Computed values

Y5Ti3N8 [R-3m], on the lattice of Y5Zr3N8 | GGA-PBEsol | density of states within about 0.4 eV of the Fermi level: 0.307 states/eV per atom
ZrAgSn [Pnma] | r2SCAN meta-GGA | density of states within about 0.4 eV of the Fermi level: 0.401 states/eV per atom
intermetallic RhSn2 [#64], -2% uniaxial strain along [100] | DFT-LDA (remark: doubtful: the average over energy may be far from the value at the Fermi level itself, and can even change the other way) | density of states within about 0.4 eV of the Fermi level: 0.394 states/eV per atom
CaMg5InGa [C2/c] | HSE06 hybrid DFT | density of states within about 0.4 eV of the Fermi level: 0.292 states/eV per atom
tantalum titanium silicide TaTiSi4 [#13] | HSE06 hybrid DFT | density of states within about 0.4 eV of the Fermi level: 0.224 states/eV per atom
intermetallic SrAuAl [#62], on the lattice of CaAuAl | r2SCAN meta-GGA | density of states within about 0.4 eV of the Fermi level: 0.381 states/eV per atom
MgHfRh4Zn2 [P4/mmm], P4/mmm order with 33% unlike pairs | GGA-PBEsol | density of states within about 0.4 eV of the Fermi level: 0.361 states/eV per atom | energy relative to the P4/mmm order with 100% unlike pairs: 3.209 meV/atom
Ag4Ba2SrCaBi4 [C2/m] | HSE06 hybrid DFT | density of states within about 0.4 eV of the Fermi level: 0.033 states/eV per atom
Mo3VS2Se6 [#156] | rev-vdW-DF2 | density of states within about 0.4 eV of the Fermi level: 0.514 states/eV per atom | spin polarisation near the Fermi level: 0.19 % | largest spin moment on one atom: 0.281 μB
vanadium niobium oxide VNbO4 [#11], +6.75% shear strain between [001] and [100] | AM05 | density of states within about 0.4 eV of the Fermi level: 0.354 states/eV per atom | spin polarisation near the Fermi level: 66.82 % | largest spin moment on one atom: 1.516 μB
intermetallic TaMoCo4 [#164] | PBEsol+SOC | density of states within about 0.4 eV of the Fermi level: 1.509 states/eV per atom | largest spin moment on one atom: 1.182 μB | largest orbital moment on one atom, in size: 0.067 μB
FeCo3Ni [Pmm2], on the lattice of IrCo3Ni | HSE06 hybrid DFT | density of states within about 0.4 eV of the Fermi level: 0.370 states/eV per atom | spin polarisation near the Fermi level: -4.12 % | largest spin moment on one atom: 3.317 μB
ordered Hf0.75Zr0.25Se0.75Te1.25 [#156], at 3 GPa | rev-vdW-DF2 | density of states within about 0.4 eV of the Fermi level: 0.292 states/eV per atom
Hg5SnSe4Te2 [#25] | BLYP | density of states within about 0.4 eV of the Fermi level: 0.429 states/eV per atom
intermetallic Y3ZnGa2 [#139] | r2SCAN meta-GGA | density of states within about 0.4 eV of the Fermi level: 0.520 states/eV per atom
In5AlP3Sb3 [#38] | AM05 | density of states within about 0.4 eV of the Fermi level: 0.361 states/eV per atom
CaGeTe2O8 [#166] | DFT-LDA | density of states within about 0.4 eV of the Fermi level: 0.224 states/eV per atom
yttrium scandium gallium selenide Y3ScGa2Se6 [#8], +1.6% biaxial strain in the (100) plane | r2SCAN meta-GGA | density of states within about 0.4 eV of the Fermi level: 0.465 states/eV per atom | energy relative to the unstrained cell: 3.841 meV/atom | mean in-plane stress, positive in tension: 1.577 GPa
intermetallic Nb5Mo3 [#123] | r²SCAN+rVV10 | density of states within about 0.4 eV of the Fermi level: 0.837 states/eV per atom
intermetallic Sc6CoNi [#65] | GGA-PBEsol | density of states within about 0.4 eV of the Fermi level: 1.384 states/eV per atom | spin polarisation near the Fermi level: 1.49 % | largest spin moment on one atom: 0.103 μB | energy relative to the I4/mmm order: -1.347 meV/atom
Ta5VPt2 [P-4m2], spins alternating (110) planes | GGA-PBEsol | density of states within about 0.4 eV of the Fermi level: 1.052 states/eV per atom | largest spin moment on one atom: 0.000 μB | energy relative to the ferromagnetic start: 15.56 meV per V atom
intermetallic Zr3ScPt4Pd8 [#139] | GGA-PBEsol | density of states within about 0.4 eV of the Fermi level: 0.246 states/eV per atom
Ca2V3O8 [C2/m] | DFT-LDA | density of states within about 0.4 eV of the Fermi level: 0.439 states/eV per atom | spin polarisation near the Fermi level: 94.49 % | largest spin moment on one atom: 1.077 μB
Hf4Se7Te [P3m1], -4.5% biaxial strain in the (0001) plane, other dimensions held | vdW-DF-cx | density of states within about 0.4 eV of the Fermi level: 0.202 states/eV per atom